DFT results

SrBiCuSe$_3$ in Cmcm, using the SrBiCuS$_3$ cell parameters | PBE+D3(BJ) (remark: doubtful) | electron effective mass: 0.28 mₑ